HSE06 hybrid DFT run on 3C-SiC, defect pair of a phosphorus dopant on a silicon site and a vacant carbon site, 3C polytype, charge +2, spin 1/2, about C3v symmetry, nucleus: Si with 3 C at 1.84 to 1.86 Å, 3.27 Å from the atom with the most spin, mean of 3 alike (remark: the isotropic part lacks core polarization) finished: isotropic part of the ²⁹Si hyperfine tensor = -37.3 MHz, silicon-29 dipolar hyperfine coupling constant (A∥ − A_iso)/2 = -7.91 MHz
DD-PBE0 on HSE06 geometries run on diamond cubic Si, defect pair of antimony at a substitutional site and tellurium at a substitutional site, charge 0, spin 1/2, about C3v symmetry, nucleus: Si with 4 Si at 2.35 to 2.36 Å, 5.72 Å from the atom with the most spin, mean of 6 alike (remark: the cell is far too small for this state; the isotropic part lacks core polarization) finished: isotropic part of the ²⁹Si hyperfine tensor = -20.9 MHz, silicon-29 dipolar hyperfine coupling constant (A∥ − A_iso)/2 = -0.31 MHz
PBEsol on HSE06 geometries run on zinc-blende SiGe, manganese dopant on a silicon site, an ordered alloy, charge -1, spin 2, about Cs symmetry, nucleus: Si with 4 Ge at 2.37 to 2.41 Å, 3.95 Å from the atom with the most spin, mean of 2 alike (remark: may be spin-contaminated; the isotropic part lacks core polarization) finished: isotropic part of the ²⁹Si hyperfine tensor = -6.44 MHz, silicon-29 dipolar hyperfine coupling constant (A∥ − A_iso)/2 = -0.39 MHz
PBEsol on HSE06 geometries run on beta-Si3N4, technetium dopant on a silicon site, charge +1, spin 1, about Cs symmetry, nucleus: Si with 4 N at 1.71 to 1.75 Å, 3.13 Å from the atom with the most spin (remark: the isotropic part lacks core polarization) finished: isotropic part of the ²⁹Si hyperfine tensor = -7.86 MHz, silicon-29 dipolar hyperfine coupling constant (A∥ − A_iso)/2 = -1.11 MHz